According to DFT (r2SCAN), Sn2IrRhBa (P4/nmm) has an a-axis length of 4.659 Å, a cell length c of 10.75 Å, a theoretical density of 9.536 g/cc, a mean nearest-neighbour (NN) spacing of 2.851 Å and a shortest interatomic contact of 2.670 Å.